Simulation summary

Br in place of one Si atom in the top plane of the Si-terminated tetragonal MoSi2(112) surface, Br relaxes off the site
functional: RPBE on rescaled rev-vdW-DF2 geometries
remark: the same calculation in rev-vdW-DF2 missed its lab check on pure metals; metastable, as the impurity lies lower away from the site
formation energy of substitutional Br on the Si site relative to HBr(g) − 1/2 H2(g) and Si(s): 0.01 eV
E_seg (vs. equivalent site 4.4 Å deep, negative when this site is preferred): -4.30 eV

Ru in place of one Cu atom 5.4 Å below the Cu(100) surface
functional: r²SCAN+rVV10 on rescaled rev-vdW-DF2 geometries
remark: the same calculation in rev-vdW-DF2 missed its lab check on pure metals
reaction energy ΔE for host + Ru(s) → Ru-substituted host + Cu(s): 0.99 eV